Simulation summary

[PBEsol] cubic strontium titanate, +3% equibiaxial strain in (001): density ρ = 4.936 g/cm3, mean nearest-neighbour (NN) spacing = 2.124 Å, shortest center-to-vertex distance in the Ti coordination polyhedron = 1.917 Å, maximum distance from Ti to its first-shell neighbors = 2.006 Å, (001) out-of-plane strain = -1.600 % [measured: unstrained SrTiO3 (cubic perovskite, Pm-3m): density = 5.14 g/cm³]
[PBE] cubic TiAlCo4 (space group #216): density ρ = 7.113 g/cm3, mean nearest-neighbour (NN) spacing = 2.469 Å, unit-cell edge length a = 6.619 Å, mean Al-site bond distance (CN = 16) = 2.774 Å
[PBEsol] monoclinic NiPdSi2 (space group #4): mean atomic volume = 12.6 A^3/atom
[PBE] tetragonal EuPdRuAs2 (space group #129): mean atomic volume = 19.1 A^3/atom